compound  case  method  remark  result
[Si(C3H2O4)(OH)3]⁻ + H2O = [Si(C3H2O4)(OH)4]²⁻ + H⁺ (aqueous)  ligand, in any protonation state: malonate  ωB97M-V/C-PCM//B3LYP-D4 with no outer waters and a literature proton hydration energy  the same calculation in ωB97M-V/SMD missed its lab check  pKa at 25 °C 10.0
[TiO(OH)3]⁻ + H2O = [TiO(OH)4]²⁻ + H⁺ (aqueous)  -  LC-ωPBE-D3(BJ)/SMD//B3LYP-D4 with no outer waters and a literature proton hydration energy  the same calculation in ωB97M-V/SMD missed its lab check; the method's mean absolute error on like measurements is 4.1 log units  pKa at 25 °C 21.7
[W(OH)4(H2O)2] = [W(OH)5(H2O)]⁻ + H⁺ in aqueous solution  -  ωB97M-V/SMD//B3LYP-D4 with 12 explicit outer waters  this method missed its lab check; the method's mean absolute error on like measurements is 1.6 log units  pKa at 25 °C 7.7; standard Gibbs energy of reaction at 25 °C 43.7 kJ/mol
aqueous equilibrium [CoCl3(H2O)3]⁻ ⇌ [CoCl3(OH)]²⁻ + 2 H2O + H⁺  -  r²SCAN-D4/SMD//B3LYP-D4 with 12 explicit outer waters  the same calculation in ωB97M-V/SMD missed its lab check; the method's mean absolute error on like measurements is 2.6 log units  pKa at 25 °C 3.4
[Zr(C2H3O2)(OH)3(H2O)2] = [Zr(C2H3O2)(OH)4(H2O)]⁻ + H⁺ in aqueous solution  ligand, in any protonation state: acetate  ωB97M-V/SMD//B3LYP-D4 with no outer waters and a literature proton hydration energy  this method missed its lab check; the method's mean absolute error on like measurements is 4.1 log units  pKa at 25 °C 6.3; standard Gibbs energy of reaction at 25 °C 36.0 kJ/mol
the aqueous equilibrium HF ⇌ F⁻ + H⁺  -  ωB97M-V/SMD//B3LYP-D4 with no outer waters and a literature proton hydration energy  this method missed its lab check; the method's mean absolute error on like measurements is 3.0 log units  pKa at 25 °C 11.4; standard Gibbs energy of reaction at 25 °C 64.8 kJ/mol
acid dissociation [Co(HO2)(H2O)5]⁺ ⇌ [Co(HO2)(OH)(H2O)4] + H⁺ in water  ligand, in any protonation state: peroxide  PBE0-D3(BJ)/SMD//B3LYP-D4 with 12 explicit outer waters  the same calculation in ωB97M-V/SMD missed its lab check; the method's mean absolute error on like measurements is 2.2 log units  pKa at 25 °C 8.1
acid dissociation [Ni(C2H3O2)(H2O)5]⁺ ⇌ [Ni(C2H3O2)(OH)(H2O)4] + H⁺ in water  ligand, in any protonation state: acetate  PBE0-D3(BJ)/SMD//B3LYP-D4 with no outer waters and a literature proton hydration energy  the same calculation in ωB97M-V/SMD missed its lab check; the method's mean absolute error on like measurements is 4.1 log units  pKa at 25 °C 13.7
acid dissociation [Ni(C2H8N2)(H2O)4]²⁺ ⇌ [Ni(C2H8N2)(OH)(H2O)3]⁺ + H⁺ in water  ligand, in any protonation state: ethylenediamine  LC-ωPBE-D3(BJ)/SMD//B3LYP-D4 with no outer waters and a literature proton hydration energy  the same calculation in ωB97M-V/SMD missed its lab check; the method's mean absolute error on like measurements is 4.1 log units  pKa at 25 °C 14.2
aqueous equilibrium [BaCl(H2O)7]⁺ + H2O ⇌ [BaCl(OH)(H2O)7] + H⁺  -  r²SCAN-D4/SMD//B3LYP-D4 with no outer waters and a literature proton hydration energy  the same calculation in ωB97M-V/SMD missed its lab check; the method's mean absolute error on like measurements is 4.0 log units  pKa at 25 °C 15.1
the aqueous equilibrium [Ce(SO4)(H2O)7]⁺ ⇌ [Ce(SO4)(OH)(H2O)6] + H⁺  ligand, in any protonation state: sulfate  PBE0-D3(BJ)/SMD//B3LYP-D4 with no outer waters and a literature proton hydration energy  the same calculation in ωB97M-V/SMD missed its lab check; the method's mean absolute error on like measurements is 4.1 log units  pKa at 25 °C 11.2
C10H9N2⁺ = C10H8N2 + H⁺ in aqueous solution  ligand, in any protonation state: 2,2′-bipyridine  PBE0-D3(BJ)/SMD//B3LYP-D4 with no outer waters and a literature proton hydration energy  the same calculation in ωB97M-V/SMD missed its lab check; the method's mean absolute error on like measurements is 3.8 log units  pKa at 25 °C 8.0